Simulation summary

double perovskite Ca₂MnWO₆ by hybrid DFT (HSE06) (remark: with a line 97% as strong at 348 cm⁻¹) => frequency of the strongest infrared line in HSE06 566 cm⁻¹